We ran HSE12 on eta-N2Ti3 (R-3m) and found that its softest optical mode frequency at q = 0 (negative if unstable) is 171.0 cm-1. When Sc3InN4 (C2/m) is calculated with PBEsol (remark: without LO-TO splitting), the highest Γ-point phonon frequency is 612 cm-1.